Simulation summary

Task: estimate the DFT-r2SCAN result for NbTi3 (space group Pmmn, no. 59).
Answer: E_f 0.06 eV/atom

Q: What does DFT-HSE06 give for Pt2SnGeO2 (space group Pc) (1 + 1 superlattice)?
A: The E_f is -0.76 eV/atom.

Task: estimate the PET-OMat-S (machine-learned potential) result for RuCoCuAl (space group P4mm).
Answer: E_f -0.08 eV/atom

Q: What does SCAN give for Ir6FeCr (space group Pmma, no. 51) (superlattice with a 2 + 2 repeat) (remark: not the ground state; doubtful: it includes the strain energy of another functional's geometry)?
A: The E_f is -0.22 eV/atom.

Q: What does AM05 give for PtAgB (space group P-6m2, no. 187) (superlattice with a 2 + 2 repeat) (remark: doubtful: it includes the strain energy of another functional's geometry)?
A: The E_f is 0.24 eV/atom.

Task: estimate the r²SCAN-L result for PbSiGe6C2 (space group Imm2) (1 + 1 superlattice) (remark: doubtful: it includes the strain energy of another functional's geometry).
Answer: E_f 0.47 eV/atom

Q: What does optB86b-vdW give for Cd2OTe (space group I-42d) (remark: doubtful: it includes the strain energy of another functional's geometry)?
A: The E_f is -0.68 eV/atom.

Task: estimate the DFT-r2SCAN result for InVO4 (space group I41/a).
Answer: E_f -2.26 eV/atom

Q: What does DFT-PBEsol give for Sn2Co4MnTi (space group P4/nmm, no. 129) (superlattice with a 2 + 2 repeat)?
A: The E_f is -0.26 eV/atom.

Q: What does PET-OMAD-S (machine-learned potential) give for Y2Si3Ge3 (space group Amm2) (1 + 1 superlattice)?
A: The E_f is -0.48 eV/atom.

Q: What does TM give for GeAsSe (space group C2/m) (remark: doubtful: it includes the strain energy of another functional's geometry)?
A: The E_f is -0.14 eV/atom.

Q: What does DFT-PBEsol give for Pt3Pd3Ti2 (space group R-3m, no. 166) (superlattice with a 1 + 1 repeat)?
A: The E_f is -0.80 eV/atom.

Q: What does r²SCAN+D3(BJ) give for titanium disulfide (space group P6_3/mmc, no. 194)?
A: The E_f is -1.41 eV/atom.
Measurements on TiS2 (A (low-temperature solid), P-3m1) find a formation enthalpy of -407.1 kJ/mol (298 K).

Q: What does PBEsol+D3 give for Sr4BiSbBr2 (space group P21/m) (2 + 2 superlattice)?
A: The E_f is -1.64 eV/atom.

Q: What does DFT-PBEsol give for Cd4MgHgSe4Te2 (space group Pmm2) (1 + 1 superlattice)?
A: The E_f is -0.53 eV/atom.

Task: estimate the PET-OMat-S (machine-learned potential) result for ZnHf2N (space group Cmcm, no. 63).
Answer: E_f -1.06 eV/atom

Q: What does DFT-PBEsol give for In4Bi (space group P-3m1)?
A: The E_f is 0.02 eV/atom.

Task: estimate the OFR2 result for A15 AuV3 (space group Pm-3n, no. 223) (remark: doubtful: it includes the strain energy of another functional's geometry).
Answer: E_f -0.07 eV/atom

Q: What does PET-OMat-S (machine-learned potential) give for NbCoSi (space group F-43m)?
A: The E_f is -0.60 eV/atom.

Q: What does DFT (LDA) give for CrTiLiNaSe4 (space group P2/m, no. 10) (superlattice with a 1 + 1 repeat) (remark: doubtful: it includes the strain energy of another functional's geometry)?
A: The E_f is -0.92 eV/atom.

Q: What does DFT (LDA) give for CoMnN2 (space group P-4m2, no. 115) (superlattice with a 2 + 2 repeat) (remark: doubtful: it includes the strain energy of another functional's geometry)?
A: The E_f is -0.66 eV/atom.

Task: estimate the RPA@PBEsol result for NiRu (space group P4/nmm, no. 129) (remark: doubtful: it includes the strain energy of another functional's geometry).
Answer: E_f 0.11 eV/atom

Task: estimate the LAK result for Zn2Au2YMg (space group P-3m1, no. 164) (remark: doubtful: it includes the strain energy of another functional's geometry).
Answer: E_f -0.54 eV/atom

Task: estimate the rev-vdW-DF2 result for Sn2ZrHfS8 (space group P2_1/m, no. 11) (superlattice with a 2 + 2 repeat).
Answer: E_f -1.05 eV/atom